DFT results

r²SCAN+rVV10 gives a gain peak (mostly the bend of CH bonded to two C and Ru) in the infrared difference spectrum (after less before, reacting groups only, field normal to the surface, 20 cm-1 line width) of the step O-H* + RuCpEt(CO)2 → O-Ru(C5H5)(CO)2* + C2H6 on hydroxylated α-cristobalite SiO$_2$(101) (single silanols, 4.9 OH/nm²) (computational cell 1.6 nm² in area) (remark: such values missed their lab check in r2SCAN+rVV10; the product may have lower forms) a harmonic vibrational frequency of 1450 cm-1.
DFT-PBEsol predicts that the band of the bend of OH bonded to two Hf (the 2nd highest in wavenumber of 3 such; one mode per cell) at the reacting site after the step O-H* + HfBr4 → O-HfBr3* + HBr on hydroxyl-terminated monoclinic HfO$_2$($\bar{1}$11) with 2.3 terminal and 2.3 bridged OH per nm² (computational cell 1.3 nm² in area) (remark: such values missed their lab check in r2SCAN+rVV10; the product may have lower forms) has a harmonic vibrational frequency of 1031 cm-1.
DFT-PBEsol gives the band of the Ga-O stretch of O bonded to Ga and Mo (mixed with the Mo-O stretch of O bonded to Ga and Mo; one mode per cell) at the reacting site after the step O-MoO2Cl* + H2O → O-MoO2(OH)* + HCl (earlier: MoO2Cl2 binds at O-H and loses Cl as HCl) on amorphous InGaZnO4 with 6.9 OH per nm² (1.2 nm² cell) (remark: such values missed their lab check in r2SCAN+rVV10; one small patch, and a learned potential made the glass; the product may have lower forms) a harmonic vibrational frequency of 507 cm-1.